Computed values

## Pd₄Zr₂HfSb₄ in I4̄2m
r²SCAN results
5s orbital population per Sb atom (occupied states): 1.6
occupied Sb 5s band centre relative to the VBM: -9.65 eV
5p orbital population per Sb atom (occupied states): 3.7
occupied Sb 5p band centre relative to the VBM: -2.92 eV

## In₆AuBa in P4/mmm
r²SCAN results
real part of the dielectric function at 633 nm: -2.0
Im(ε) at 633 nm: 25

## Th3CmO8 in R-3m
HSE06 results
theoretical minimum direct energy gap: 0.32 eV

## WAgCa₂O₆ in P2₁/c
r²SCAN results
average partial charge on silver by Bader partitioning: 1.01 e
average partial charge on calcium by Bader partitioning: 1.62 e
average partial charge on tungsten by Bader partitioning: 3.10 e
average partial charge on oxygen by Bader partitioning: -1.22 e

## Ba₃P₂Se₄O₄ in P1̄
r²SCAN results
valence-band separation Ev1 − Ev2: 0.20 eV

## SnPt₂Ba in Pnma
r²SCAN results
V/N: 25 Å³ per atom

## Sn3(AsO4)F3 in R3
HSE06 results
theoretical electronic band gap: 4.7 eV

## neodymium oxytungstate in C2/c
r²SCAN results
remark: 4f levels left out
theoretical electronic band gap: 3.1 eV

## NpPb₂SrO₆ in R3
r2SCAN+U results
shortest Np–O bond length: 2.07 Å
shortest Sr–O bond length: 2.43 Å
shortest Pb–O bond length: 2.53 Å

## C15H10KNO5 in P21
r2SCAN+rVV10 shifted to the HSE06 gap results
index of refraction for b-polarized light (589 nm): 1.58
n at 589 nm along the indicatrix axis 50° from the crystallographic c axis: 2.08
index of refraction at 40° to the a-axis for a wavelength of 589 nm: 2.13

## MoNa₃N₃ in Cc
r²SCAN results
elastic stiffness constant C46: 4.9 GPa

## Ga₄AuPdY₂ in Amm2
r²SCAN results
unscreened Drude plasma frequency ħω_p: 3.54 eV
minimum unscreened plasma energy over polarizations: 2.90 eV
lowest plasmon energy ħω_pl: 13.97 eV
solar-weighted absorptance of an optically thick sample: 44 %
light transmittance τv of a 10 nm layer: 22 %
width of the hyperbolic region: 0.00 eV